Simulation summary

- monoclinic Pt₃S₂Se₄ [C2/m], sheet, 1 monolayer: r2SCAN+D3(BJ)-ATM computed minimum direct band gap 1.851 eV
- CoI2 [P-3m1]: rev-vdW-DF2 volume 26.7 Å³ per atom
- trigonal MgO₂Zn [P3m1], (112̄0) facet, slab thickness = 4.9 Å: DFT-HSE06 EA 3.04 eV
- CSi3 [P-4m2], neutral Si vacancy (next to 4 Si), 32-atom cell: DFT-PBEsol average displacement of first-nearest-neighbor atoms away from the defect site -0.247 angstrom, largest host-atom relaxation distance 0.435 angstrom
- orthorhombic MoS₈VW₂ [Pmm2]: DFT (LDA) (remark: doubtful: it includes the strain energy of another functional's geometry) enthalpy of mixing ΔH_mix from the Pmm2 end members W₃VS₈ and Mo₃VS₈ -1.265 meV atom⁻¹
- trigonal GaIn₂Sb₃ [P3m1]: DFT-PBEsol unit-cell parameter a 4.516 angstrom, unit cell dimension c 11.08 angstrom
- orthorhombic Ni₂Si, (100) facet, slab thickness = 7.5 Å: DFT-PBE D(E) averaged from about 0.2 eV below to about 0.2 eV above E_F 0.646 states/eV per atom
- rhombohedral AsGaInSb [R3m]: DFT-PBE volume 29.8 Å³ per atom
- rhombohedral As₃Ga₄P [R3m], Sn dopant on an As site (SnAs) (site 1 of 3), site fraction 1/12: DFT-PBE computed electronic gap between occupied and empty levels 0.000 eV
- In8Al4P10SbAs [Cm]: DFT-PBEsol enthalpy of formation -0.28 eV/atom
- α-cristobalite GeO₂, (001) facet, slab thickness = 5.5 Å: HSE03 computed VBM–CBM gap 3.51 eV [experiment: bulk GeO2 (amorphous): optical gap 5.63 eV]
- Ta2WMo2 [Fmmm], (010) surface, 9.1 Å film: DFT-r2SCAN work function 4.72 eV
- Ge₆STe₅, sheet: DFT-PBE EA 3.36 eV
- AlBN2 [Cm], (010) surface, 5.4 Å film: PET-OMat-S (machine-learned potential) surface formation energy 1.51 J/m²
- monoclinic Be₂₄HfMn [C2/m], Ga dopant on a Be site (GaBe) (site 5 of 10), site fraction 1/24: DFT-PBE unit-cell parameter a 8.518 angstrom, lattice parameter b 7.398 angstrom, unit cell dimension c 8.495 angstrom, doped-site bond distance d_avg, averaged over the 14 nearest neighbours 2.480 angstrom, per-atom volume change ΔV/V_0 3.579 %
- trigonal Al₆As₂PSb₃ [P31m]: SCAN electron effective mass 0.15 m_e
- monoclinic As₄Ga₃In [Cm], P dopant on an As site (PAs) (site 1 of 8), site fraction 1/24: SevenNet-l3i5+D3(BJ) (machine-learned potential) energy of substitution -0.14 eV
- triclinic O₂Si [P1], N dopant on an O site (NO) (site 5 of 8), 12.5% N-doped: DFT-PBE total spin moment m_s of the cell 1 μB, maximum spin magnetic moment on a single atom 0.803 μB
- rhombohedral Li₂Si [R3̄m], Zn dopant on a Li site (ZnLi) (11-fold site), site fraction 1/16: SCAN energy of substitution 0.46 eV
- WP2 [C2/m]: rev-vdW-DF2 D(E) averaged from about 0.2 eV below to about 0.2 eV above E_F 0.301 states/eV per atom
- PtNiGe2 [Pmn21], (100) surface, 7.2 Å film: DFT-PBEsol work function 4.78 eV
- Ga₆SSe₃Te₂, neutral Te-on-Se antisite defect (TeSe) (site 1 of 2) in a sheet, vs. pure elements, 36 atoms/cell: PET-OMat-S+D3(BJ) (machine-learned potential) defect formation energy 0.49 eV
- trigonal InN₃Y₂ [P3̄m1], neutral Y-on-In antisite defect (YIn), 24 atoms/cell: DFT-r2SCAN computed max. energy gap near E_F 1.418 eV, computed electronic gap between occupied and empty levels 1.418 eV
- NaLiCl2 [P4/mmm], (110) surface, 10.7 Å film: DFT-HSE06 computed minimum direct band gap 6.592 eV
- tetragonal BaIn₂O₁₂Sr₃Ta₂ [I4mm]: DFT-PBE (remark: doubtful) electron effective mass 0.46 m_e
- SnGeSe2 [Pmn21]: DFT (LDA) enthalpy of formation -0.32 eV/atom
- monoclinic BiGeSbTe₄ [P2₁/m]: rev-vdW-DF2 enthalpy of formation -0.15 eV/atom
- trigonal Al₂NP [P3m1], C dopant on a P site (CP), site fraction 1/9: MACE-MPA-0 (machine-learned potential) energy of substitution 0.81 eV
- NaLi2S3 [Amm2]: DFT-r2SCAN (remark: doubtful: it includes the strain energy of another functional's geometry) enthalpy of formation -1.01 eV/atom
- CsCdBr3 [P63/mmc], (10-10) surface, 13.2 Å film: DFT-r2SCAN ionization potential 6.08 eV
- Sb2Se3 [Pnma]: HSE03 computed minimum direct band gap 1.118 eV [experiment: smallest direct gap 1.17 eV (orthorhombic, 298 K)]
- BiRb₃, (0001) film, thickness ≈ 12 Å, K substituted for the outermost Rb: WC ionization potential 2.40 eV